{"compound": "barium aluminum tantalate (Ba₂AlTaO₆)", "space_group": "#225", "system": "using the Sr₂AlTaO₆ cell parameters", "method": "GW (G0W0@r²SCAN)", "calculated electronic band gap [eV]": 5.58}